Computed values

[r2SCAN] (111)-oriented HfRh₃B surface (space group Pm3̄m, cubic), terminated by B over HfRh₃ and, on the other side, terminated by HfRh₃ over B: average surface energy = 2.34 J m-2, azimuthally averaged mean surface stress (tensile > 0) = 2.5 N/m
[r2SCAN] (101̄1)-oriented MgB surface (space group R3̄m, rhombohedral), terminated by a half-occupied layer of Mg over Mg and, on the other side, terminated by a half-occupied layer of Mg over B: average surface energy = 1.60 J m-2, azimuthally averaged mean surface stress (tensile > 0) = 0.7 N/m
[r2SCAN+rVV10] (101)-oriented Sr₄Bi₂O surface (space group I4/mmm, tetragonal), terminated by SrO over Sr and, on the other side, terminated by Sr over Bi: average surface energy = 0.78 J m-2, E_CBM − ESS (lowest unoccupied surface state) = 0.24 eV, azimuthally averaged mean surface stress (tensile > 0) = 0.1 N/m
[r2SCAN] (001)-oriented PdAuF₄ surface (space group C2/c, monoclinic), terminated by F over PdF₂ and, on the other side, terminated by Au over F: average surface energy = 0.34 J m-2, azimuthally averaged mean surface stress (tensile > 0) = 0.8 N/m
[r2SCAN] (011̄1)-oriented CaCu₂F₉ surface (space group P321, trigonal), terminated by a half-occupied layer of F over F and 3 F and, on the other side, terminated by a half-occupied layer of F over F and F (remark: The work function lies outside the usual range, so it may be wrong; The electron affinity lies outside the usual range, so it may be wrong): average surface energy = 0.34 J m-2, azimuthally averaged mean surface stress (tensile > 0) = 0.5 N/m
[r2SCAN+U] (201)-oriented Mg₇NiO₈ surface (space group P4/mmm, tetragonal), terminated by Mg₂O₂ over Mg₂O₂ and MgNiO₂ and, on the other side, terminated by Mg₂O₂ over MgNiO₂: average surface energy = 1.48 J m-2, occupied surface-state energy referenced to the valence band top = 0.52 eV, E_CBM − ESS (lowest unoccupied surface state) = 0.48 eV, azimuthally averaged mean surface stress (tensile > 0) = 2.2 N/m
[r2SCAN] (0001)-oriented niobium gallium carbide surface (space group R3m, rhombohedral), terminated by Ga over Nb and C and, on the other side, terminated by Nb over C: average surface energy = 2.48 J m-2, azimuthally averaged mean surface stress (tensile > 0) = 0.9 N/m
[r2SCAN+rVV10] (001)-oriented ordered CdTe₀.₂₅Se₀.₇₅ surface (space group Pmm2, orthorhombic), terminated by a half-occupied layer of Cd over TeSe and, on the other side, terminated by a half-occupied layer of Cd over 2 Se: average surface energy = 0.53 J m-2, azimuthally averaged mean surface stress (tensile > 0) = 0.1 N/m
[r2SCAN] (001)-oriented chalcopyrite copper indium diselenide surface, terminated by 2 Se over CuIn and, on the other side, terminated by CuIn over 2 Se: average surface energy = 0.73 J m-2, azimuthally averaged mean surface stress (tensile > 0) = 0.9 N/m
[r2SCAN] (0001)-oriented GdAuSn surface (space group P6₃mc, hexagonal), terminated by Gd over Au and, on the other side, terminated by Sn over Au: average surface energy = 1.26 J m-2, azimuthally averaged mean surface stress (tensile > 0) = 0.2 N/m
[r2SCAN] MnInCr4S8 (space group F-43m), (100) surface, ending in half a plane of In over Cr2S2: average surface energy = 0.65 J m-2, azimuthally averaged mean surface stress (tensile > 0) = 1.6 N/m
[r2SCAN] (100)-oriented CaPd₄Ag surface (space group F4̄3m, cubic), terminated by 2 Pd over Ca and, on the other side, terminated by Ag over 2 Pd: average surface energy = 1.36 J m-2, azimuthally averaged mean surface stress (tensile > 0) = 1.1 N/m